Simulation summary

a-SiO2 with a surface OH coverage of 4.1 per nm², (2,4-dimethylpentadienyl)(ethylcyclopentadienyl)ruthenium adsorbed on a full inhibitor layer of bis(dimethylamino)dimethylsilane (bound by SiMe2(NMe2)2 + H* → SiC4H12N* + C2H7N; 2.1 per nm²), 1.45 nm² cell by transition-state theory on ωB97M-V//r2SCAN+rVV10 (remark: not checked against measurements; one patch of a glass that a learned potential made; the slab has a lower form; with estimated vibrations) → Arrhenius E_des for intact molecular desorption at 250 °C 0.81 eV, base-10 logarithm of the rate constant for desorption of the intact molecule in s⁻¹ at 150 °C 9.2, base-10 logarithm of the rate constant for desorption of the intact molecule in s⁻¹ at 250 °C 11.1, base-10 logarithm of the rate constant for desorption of the intact molecule in s⁻¹ at 350 °C 12.3
clean (001) surface of C54-type TiSi2, HfCl4 adsorbed on a full inhibitor layer of trimethoxy(propyl)silane (bound by Si(nPr)(OMe)3 → SiC5H13O2* + CH3O*; 1.3 per nm²), 1.57 nm² cell by transition-state theory on rev-vdW-DF2//r2SCAN+rVV10 (remark: not checked against measurements; the slab has a lower form; with estimated vibrations) → Arrhenius E_des for intact molecular desorption at 250 °C 1.09 eV, base-10 logarithm of the rate constant for desorption of the intact molecule in s⁻¹ at 150 °C 4.6, base-10 logarithm of the rate constant for desorption of the intact molecule in s⁻¹ at 250 °C 7.1, base-10 logarithm of the rate constant for desorption of the intact molecule in s⁻¹ at 350 °C 8.8